Simulation summary

Mo at the Σ9 (221)[1-10] symmetric tilt grain boundary in fcc Cu, substituting for Cu, 1.3 solute atoms per nm² by r²SCAN → min. Mo-Cu interatomic distance, d_min 2.43 Å, Bader partial charge on the Mo solute 0.64 e, normal expansion relative to the clean grain boundary 0.03 Å